Computed values

According to PBE+D3(BJ), the I(Te) defect (site 2 of 6) in InSb3Te6 (space group No. 160) (1 in every 24 substituted) (remark: doubtful) has an average DOS within approximately ±0.4 eV of the Fermi level of 0.235 states/eV per atom.
According to PBEsol, Sn2Si6Ge5C3 (space group No. 5) has an average DOS within approximately ±0.4 eV of the Fermi level of 0.238 states/eV per atom.
According to PBE, Pd substituting for Co in TaMoCo2 (space group Cmmm) (25% Pd) has an average DOS within approximately ±0.4 eV of the Fermi level of 0.879 states/eV per atom.
At the PBEsol level, the Sn(Al) defect (next to 6 Al and 6 Ti) in TiNbAlC (space group No. 187) (doped with 25% tin) shows an average DOS within approximately ±0.4 eV of the Fermi level of 0.366 states/eV per atom.
According to PBEsol, BiSbMnFeO6 (space group No. 146) (remark: doubtful) has an average DOS within approximately ±0.4 eV of the Fermi level of 0.351 states/eV per atom and a near-EF spin polarization of -91.21 %.
According to PBEsol, the neutral C(i) defect in LaPt2Si2 (space group No. 139) (25-atom supercell) has an average DOS within approximately ±0.4 eV of the Fermi level of 0.414 states/eV per atom.
According to PBEsol, ZrFe6SiGe5 (space group No. 187) has an average DOS within approximately ±0.4 eV of the Fermi level of 0.962 states/eV per atom, a near-EF spin polarization of -39.39 %, a maximum atom-resolved spin moment of 1.336 μ_B and a mixing enthalpy with respect to P6/mmm ZrFe6Ge6 and P6/mmm ZrFe6Si6 of -8.823 meV atom⁻¹.
According to LDA, the In(Zn) defect in CsCl-type LaZn (space group No. 221) (1 in every 16 substituted) has an average DOS within approximately ±0.4 eV of the Fermi level of 0.985 states/eV per atom.
According to LDA+SOC, the P(N) defect (site 2 of 2) in Ti2NbCN2 (space group No. 44) (doped with 25% phosphorus) has an average DOS within approximately ±0.4 eV of the Fermi level of 0.373 states/eV per atom.
At the r2SCAN level, the Cl(S) defect (site 2 of 3) in Ti5S8 (space group No. 12) (1 in every 16 substituted) shows an average DOS within approximately ±0.4 eV of the Fermi level of 0.584 states/eV per atom.
At the PBEsol level, the Au(Ga) defect in SrGaAl2Si (space group No. 164) (1 in every 8 substituted) shows an average DOS within approximately ±0.4 eV of the Fermi level of 0.342 states/eV per atom.
According to PBE, the neutral Al(Ru) defect in B2 ruthenium aluminide (space group No. 221) (32-atom supercell) has an average DOS within approximately ±0.4 eV of the Fermi level of 0.651 states/eV per atom.
At the r2SCAN level, a two-dimensional (2D) nanosheet of tantalum diselenide (TaSe2) (remark: doubtful) shows an average DOS within approximately ±0.4 eV of the Fermi level of 0.626 states/eV per atom.
According to LDA, B2 nickel monoaluminide (space group No. 221) has an average DOS within approximately ±0.4 eV of the Fermi level of 0.420 states/eV per atom.
At the r2SCAN+rVV10 level, TiPt3SSe7 (space group No. 6) (remark: doubtful) shows an average DOS within approximately ±0.4 eV of the Fermi level of 0.183 states/eV per atom.
According to PBEsol, the Zr(Nb) defect in HfNbCN (space group No. 160) (1 in every 7 substituted) has an average DOS within approximately ±0.4 eV of the Fermi level of 0.299 states/eV per atom.
At the PBEsol level, Nb3B2 (space group No. 127) shows an average DOS within approximately ±0.4 eV of the Fermi level of 0.308 states/eV per atom.
At the LDA level, Zn substituting for Si (next to 4 Si and 4 Zr) in ZrSi2 (space group Cmcm) (under +1.2% of biaxial strain in the (001) plane, 1 in 20) shows an average DOS within approximately ±0.4 eV of the Fermi level of 0.229 states/eV per atom.
According to PBE, the neutral V(Hf) defect (next to 2 Hf, 10 Si and 2 Ta) in Hf3TaSi8 (space group No. 21) (24-atom supercell) has an average DOS within approximately ±0.4 eV of the Fermi level of 0.351 states/eV per atom.
At the PBE level, silicon carbide (SiC) (space group No. 8) (remark: doubtful) shows an average DOS within approximately ±0.4 eV of the Fermi level of 0.135 states/eV per atom.
According to r2SCAN, the B(C) defect (next to 2 Hf and 4 Zr) in ordered Hf0.5Zr0.5C (space group No. 123) (1 in every 16 substituted) has an average DOS within approximately ±0.4 eV of the Fermi level of 0.152 states/eV per atom.
At the PBEsol level, the neutral V(Hf) defect in FeB-type hafnium monosilicide (space group No. 62) (32-atom supercell) shows an average DOS within approximately ±0.4 eV of the Fermi level of 0.355 states/eV per atom.
At the LDA level, RuPt (space group No. 12) shows an average DOS within approximately ±0.4 eV of the Fermi level of 1.299 states/eV per atom.
At the PBEsol level, BaHf3O6 (space group No. 160) shows an average DOS within approximately ±0.4 eV of the Fermi level of 0.433 states/eV per atom.
At the PBE level, the Pb(Ge) defect in MoGeSi (space group No. 107) (1 in every 9 substituted) shows an average DOS within approximately ±0.4 eV of the Fermi level of 0.208 states/eV per atom.
At the r2SCAN level, Hf3Ti2MoN6 (space group No. 6) shows an average DOS within approximately ±0.4 eV of the Fermi level of 0.363 states/eV per atom.
According to PBE, the neutral H(i) defect in hcp magnesium (36-atom supercell) has an average DOS within approximately ±0.4 eV of the Fermi level of 0.386 states/eV per atom.
At the PBEsol level, the N(O) defect (next to 1 Ru) in KLaRuO4 (space group No. 107) (doped with 25% nitrogen and biaxially strained by +3% in the (001) plane) shows an average DOS within approximately ±0.4 eV of the Fermi level of 0.814 states/eV per atom.
According to r2SCAN, NbW3 (space group No. 123) has an average DOS within approximately ±0.4 eV of the Fermi level of 0.394 states/eV per atom.
At the PBE level, the neutral V(P) defect (3-fold site) in MoNiP (space group No. 189) (27-atom supercell) shows an average DOS within approximately ±0.4 eV of the Fermi level of 0.643 states/eV per atom.
According to PBEsol, the Tl(Sn) defect (next to 4 Ge) in SnGeSi (space group No. 156) (1 in every 8 substituted) has an average DOS within approximately ±0.4 eV of the Fermi level of 0.147 states/eV per atom.
According to PBEsol, the Cl(S) defect (next to 4 Mo) in Mo6SbS8 (space group No. 148) (doped with 12.5% chlorine) (remark: doubtful: the average over energy may be far from the value at the Fermi level itself, and can even change the other way) has an average DOS within approximately ±0.4 eV of the Fermi level of 0.222 states/eV per atom.